Computed values

Within r²SCAN, tetragonal Li2SrGeS4 [I-42m] is found to have a mh* (ab plane) of 0.79 m0 and a hole effective mass along [001] of 1.4 m0.

monoclinic BeNiGe2O6 [C2/c] was studied in r²SCAN+U, where its hole effective mass along [001] equals 3.7 m0 and its hole effective mass perpendicular to the bc plane equals 31 m0.

Within r²SCAN, triclinic MnPaPu2O8 [P-1] is found to have a hole effective mass at 15° from [01−1] of 2.5 m0, a hole effective mass at 17° from [011] of 5.1 m0 and an effective mass of holes at 5° to the a-axis of 8.7 m0.

orthorhombic Gd2GaSbO7 [Imma] was studied in r²SCAN, where its a-axis hole effective mass equals 1.8 m0, its hole effective mass along [001] equals 3.2 m0 and its mh* (∥ b) equals 4.0 m0.

monoclinic RaBiBS4 [C2/m] was studied in r²SCAN+rVV10, where its mh* (∥ b) equals 0.62 m0, its hole effective mass at 5° from [10−1] equals 1.3 m0 and its effective hole mass along a direction tilted 29° from the normal to the a–b plane equals 8.5 m0.

Within r²SCAN, tetragonal La2ZrN2Se2 [I4/mmm] is found to have a mh* (ab plane) of 0.34 m0 and a hole effective mass along [001] of 1.6 m0.

triclinic C14H14F3NO3 [P-1] was studied in r²SCAN+rVV10, where its effective mass of holes at 5° to the a-axis equals 4.3 m0 and its effective hole mass along a direction tilted 11° from the normal to the a–b plane equals 35 m0.

Within r²SCAN+U, monoclinic LiMoF4 [P2_1/c] is found to have an effective mass of holes at 17° to the a-axis of 8.2 m0, a mh* (∥ b) of 14 m0 and an effective hole mass along a direction tilted 17° from the normal to the a–b plane of 19 m0.